LDA gives CSe<sub>2</sub> (P4<sub>2</sub>/mnm, no. 136) (under 2 GPa) a m<sub>e</sub>* of 0.52 m_e.